DFT results

When Bi diffusion along the Σ11 (113)[1-10] symmetric tilt grain boundary in fcc Cu is calculated with r2SCAN meta-GGA (remark: this method missed its lab check), the energy of substitutional Bi relative to the lowest-energy Bi configuration there is 0.00 eV and the energy of the Bi_Cu–V_Cu pair relative to the most stable Bi state there is 0.05 eV.